Calculated properties

As2BaCuNi (I-4m2, #119), (100) surface, 4.2 Å film / DFT (PBE) / average nearest-neighbor distance ⟨d_NN⟩: 2.493 angstrom / distance between the top and bottom atomic planes of the slab: 4.255 angstrom / min. internuclear distance: 2.311 angstrom
Co3Mn (P4/mmm, #123), (110) surface, 3.9 Å film / DFT (PBEsol) / average nearest-neighbor distance ⟨d_NN⟩: 2.339 angstrom / distance between the top and bottom atomic planes of the slab: 2.111 angstrom / min. internuclear distance: 2.301 angstrom
Mg4O5Zn (I4/mmm, #139), (110) surface, 6.3 Å film / DFT (PBEsol) / average nearest-neighbor distance ⟨d_NN⟩: 2.096 angstrom / distance between the top and bottom atomic planes of the slab: 4.370 angstrom / min. internuclear distance: 2.080 angstrom
In2AlAs3 (Cc), (010) surface, 6.4 Å film / DFT (PBE) / average nearest-neighbor distance ⟨d_NN⟩: 2.533 angstrom / distance between the top and bottom atomic planes of the slab: 4.845 angstrom / min. internuclear distance: 2.460 angstrom
AgCo2Ta (Fm-3m, #225), (110) surface, 6.4 Å film / DFT (PBE) / average nearest-neighbor distance ⟨d_NN⟩: 2.535 angstrom / distance between the top and bottom atomic planes of the slab: 4.986 angstrom / min. internuclear distance: 2.500 angstrom
CHf2N (P4/mmm, #123), (110) surface, 4.5 Å film / DFT (PBEsol) / average nearest-neighbor distance ⟨d_NN⟩: 2.203 angstrom / distance between the top and bottom atomic planes of the slab: 2.369 angstrom / min. internuclear distance: 2.165 angstrom
L10 PdPt (P4/mmm, #123), (101) surface, 9.1 Å film / DFT (PBE) / average nearest-neighbor distance ⟨d_NN⟩: 2.753 angstrom / distance between the top and bottom atomic planes of the slab: 6.931 angstrom / min. internuclear distance: 2.731 angstrom
MgZnO2 (Cm), (010) surface, 8.3 Å film / DFT (PBE) / average nearest-neighbor distance ⟨d_NN⟩: 1.941 angstrom / distance between the top and bottom atomic planes of the slab: 6.615 angstrom / min. internuclear distance: 1.877 angstrom
PdTe2 (palladium ditelluride) (Pa-3, #205), (001) surface, 9.8 Å film / DFT (PBEsol) / average nearest-neighbor distance ⟨d_NN⟩: 2.683 angstrom / distance between the top and bottom atomic planes of the slab: 8.341 angstrom / min. internuclear distance: 2.671 angstrom
half-Heusler MgPtSb, (110) surface, 9.0 Å film / DFT (PBE) / average nearest-neighbor distance ⟨d_NN⟩: 2.657 angstrom / distance between the top and bottom atomic planes of the slab: 6.993 angstrom / min. internuclear distance: 2.587 angstrom
Ti3O5 (trititanium pentaoxide), (001)-oriented slab, about 10 Å thick, with V for the outermost Ti / DFT (PBEsol) / average nearest-neighbor distance ⟨d_NN⟩: 1.867 angstrom / thickness excluding van der Waals radii: 7.880 angstrom / distance from a substituted site to the nearest host atom in the film: 1.839 angstrom
BiCuOSe (P4/nmm, #129), (100) surface, 4.0 Å film / DFT (PBE) / average nearest-neighbor distance ⟨d_NN⟩: 2.248 angstrom / distance between the top and bottom atomic planes of the slab: 2.177 angstrom / min. internuclear distance: 2.124 angstrom
Al2As3Ga (I-4m2, #119), (100) surface, 6.0 Å film / DFT (PBEsol) / average nearest-neighbor distance ⟨d_NN⟩: 2.452 angstrom / distance between the top and bottom atomic planes of the slab: 4.517 angstrom / min. internuclear distance: 2.435 angstrom
Li2Si3Zn (P3m1, #156), (11-20) surface, 8.1 Å film / DFT (PBE) / average nearest-neighbor distance ⟨d_NN⟩: 2.485 angstrom / distance between the top and bottom atomic planes of the slab: 6.526 angstrom / min. internuclear distance: 2.335 angstrom
γ-phosphorus(V) nitride, (100) surface, 5.2 Å film / r2SCAN meta-GGA / average nearest-neighbor distance ⟨d_NN⟩: 1.537 angstrom / distance between the top and bottom atomic planes of the slab: 5.838 angstrom / min. internuclear distance: 1.339 angstrom
GaAs (gallium monoarsenide), (110) surface, 6.1 Å film / DFT (PBE) / average nearest-neighbor distance ⟨d_NN⟩: 2.478 angstrom / distance between the top and bottom atomic planes of the slab: 4.542 angstrom / min. internuclear distance: 2.464 angstrom